Simulation summary

* AgSnAsTe3 (space group P21/m, #11), p-type transport: HSE06+SOC Seebeck coefficient at 300 K and a carrier concentration of 1e+21 cm⁻³ 27 μV/K
* Ca2SnO4 (space group Imma), Cl on O's site, site 8h at 0 0.04 0.25, in the growth that favours it most: r2SCAN with HSE06 band edges ΔH_f (E_F = E_VBM + E_g/2) 0.02 eV
* AuSb2Se (space group Pmmm, #47), 197Au Mössbauer spectrum: r2SCAN meta-GGA quadrupole splitting ΔE_Q of Au 1.19 mm/s, V_zz(Au) 11.1 ×10²¹ V/m², EFG asymmetry (Au) 0.23
* NiRh2Ir (space group P4mm): r2SCAN meta-GGA Ir quadrupolar coupling constant C_Q (absolute value) 94.3 MHz, highest zero-field quadrupole resonance frequency of the Ir nuclei 47.1 MHz
* ε-InSe (space group P-6m2, #187), conduction electrons: r2SCAN+SOC (PF/τ)_max (900 K) 12 ×10¹⁰ W/(m K² s)
* Bi3AsS3 (space group P21/m, #11): r2SCAN+SOC (remark: The undoped crystal's own electrons and holes change the coefficient by 10 μV/K or more up to 10¹⁹ per cm³ at 300 K, up to 10²⁰ at 600 K and up to 10²⁰ at 900 K, and the second set's often at heavier doping and lower temperature too. Those values hang on the gap, and on giving electrons and holes the same relaxation time. r2SCAN usually makes a gap too narrow. HSE06 gives these bands a gap of 0.05 eV) intrinsic S(900 K) along the σ_max axis -10 μV/K, 900 K undoped thermopower along the axis of second-highest σ 31 μV/K
* ZrRh2Au (space group P4/mmm, #123): r2SCAN meta-GGA V_zz(Au) -8.25 ×10²¹ V/m², EFG asymmetry (Au) 0.00, Au quadrupolar coupling constant C_Q (absolute value) 109 MHz, highest zero-field quadrupole resonance frequency of the Au nuclei 54.6 MHz
* Ni4AuN (space group C2/c, #15), 197Au Mössbauer spectrum: r2SCAN meta-GGA quadrupole splitting ΔE_Q of Au 0.58 mm/s, V_zz(Au) 5.43 ×10²¹ V/m², EFG asymmetry (Au) 0.10
* LaAuZn2 (space group Cmcm, #63): r2SCAN meta-GGA Au quadrupolar coupling constant C_Q (absolute value) 334 MHz, highest zero-field quadrupole resonance frequency of the Au nuclei 171 MHz
* Bi2Sn3Te2S4 (space group R-3m, #166), p-type transport: HSE06+SOC (PF/τ)_max (300 K) 17 ×10¹⁰ W/(m K² s), (PF/τ)_max (600 K) 34 ×10¹⁰ W/(m K² s), (PF/τ)_max (900 K) 44 ×10¹⁰ W/(m K² s)
* Fr2CoCl5 (space group I4mm): HSE06 hybrid DFT calculated min. direct gap 2.01 eV, calculated band gap including spin-orbit coupling 1.68 eV
* Y5Si2Bi (space group I4/mcm, #140): r2SCAN meta-GGA magnetic ordering (Curie) temperature 154 K
* Zr2N2Se (space group P63/mmc, #194), substitutional O on the N site (ON), growth conditions most conducive to defect formation: r2SCAN with HSE06 band edges (remark: further charges may be stable; Its formation energy is below zero at every Fermi level, so either the crystal takes up this defect in bulk, or a competing phase that would limit it isn't listed) ΔH_f (E_F = E_VBM + E_g/2) -0.74 eV
* Zn4V2O9 (space group P21), V on Zn's site, site 2a at 0.28 0.7 0.39: r2SCAN with HSE06 band edges emission FWHM at 300 K for hole capture in charge state +2 0.68 eV
* Y2Fe3Rh (space group P63/mmc): r2SCAN+SOC magnetocrystalline anisotropy constant -0.33 MJ/m³, magnetocrystalline anisotropy energy -0.070 meV per magnetic atom
* gallium nitride–amorphous Ba0.6Al0.4O1.2 interface: r2SCAN with hybrid band edges (remark: a learned potential made the glass; this method missed its lab check) valence-band offset ΔE_v (barrier for holes from GaN into Ba0.6Al0.4O1.2) 0.209 eV
* CuInTe2 (space group I-42d, #122), neutral In vacancy defect (VIn), In-rich: r2SCAN+rVV10 (remark: ends as Cu on In's site, 4.4 Å from a vacancy of Cu) defect formation enthalpy ΔH_f 1.37 eV
* La2Pd4AuGa3 (space group P-4m2, #115), 197Au Mössbauer spectrum: r2SCAN meta-GGA quadrupole splitting ΔE_Q of Au 0.24 mm/s, V_zz(Au) 2.31 ×10²¹ V/m², EFG asymmetry (Au) 0.00
* Ba4Bi2O (space group I4mm, #107), substitutional La on the Ba site (LaBa), 4b position, fractional coordinates 0, 0.5, 0.16, optimal growth conditions for forming the defect: r2SCAN+rVV10 with HSE06 band edges (remark: further charges may be stable) ΔH_f (E_F = E_VBM + E_g/2) -0.03 eV
* PtCrGeO6 (space group P42nm): r2SCAN+SOC magnetocrystalline anisotropy constant -0.27 MJ/m³, magnetocrystalline anisotropy energy -0.15 meV per magnetic atom
* SrAg2GaSn (space group I4mm, #107): r2SCAN meta-GGA elastic constant C44 15.5 GPa
* BiMn2O6 (space group P-31m): r2SCAN+SOC magnetocrystalline anisotropy constant -0.21 MJ/m³, magnetocrystalline anisotropy energy -0.066 meV per magnetic atom
* Zr2Co3Ni (space group R-3m, #166): r2SCAN+SOC m_orb(Zr) for M ∥ c -0.009 μ_B, Zr orbital moment for magnetization along the a axis -0.018 μ_B, Ni orbital moment for magnetization along the a axis 0.018 μ_B
* Hf2ZrNiIr2Al3 (space group Amm2): r2SCAN meta-GGA V_zz(Ir) 43.4 ×10²¹ V/m², EFG asymmetry (Ir) 0.03, Ir quadrupolar coupling constant C_Q (absolute value) 857 MHz, highest zero-field quadrupole resonance frequency of the Ir nuclei 429 MHz